{"compound": "CCoN₂", "space_group": "#194", "method": "PBEsol+DMFT", "largest long-lived d-shell local moment in the paramagnetic state [μ_B]": 0.419, "maximum instantaneous local moment of a d shell [μ_B]": 1.371, "quasiparticle mass renormalization": 1.810}
{"compound": "C₃TaTi₂", "space_group": "#129", "method": "DFT (r2SCAN)", "near-Fermi-level density of states (DOS, window half-width ≈ 0.4 eV) [states/eV per atom]": 0.231}
{"compound": "F₂Fe₂OPb₂S₂", "space_group": "#139", "method": "r²SCAN+rVV10", "remark": "doubtful: the run may have ended in a false, metastable or unconverged electronic or spin state", "near-Fermi-level density of states (DOS, window half-width ≈ 0.2 eV) [states/eV per atom]": 0.227, "spin polarisation of the electronic states near the Fermi level [%]": -99.76}
{"compound": "InLaLi₂Te₄", "space_group": "#10", "method": "PET-MAD-S 1.6 (machine-learned potential)", "bulk modulus B [GPa]": 33}